Calculated properties

Formula  Method  Remark  Shortest distance to an Cu atom at the transition state of the lowest-barrier hop [Å]  Height h at the TS of the most favorable hop, above the top atom of the clean surface [Å]  Bader charge at the saddle point for the most favorable hop [e]  Unsigned Hirshfeld spin moment of the adatom in the transition state for the easiest hop [Bohr magnetons]
isolated Co adatom on Cu(111) with 25% In in the top layer  r2SCAN+rVV10  the added element's arrangement is assumed  2.24  1.24  0.16  2.08